DFT results

CaB2SiS6 [P1] by r2SCAN (remark: without LO-TO splitting) → ω_max(Γ) 717 cm⁻¹
BaAg2Sn2 [I4/mmm], -1.5% biaxial strain in the (100) plane by TM → mean density of states in a window of roughly ±0.2 eV centred on E_F 0.364 states/eV per atom, E(ε) − E(0) 5.651 meV/atom, average of the two in-plane principal stresses (tension taken as positive) -2.084 GPa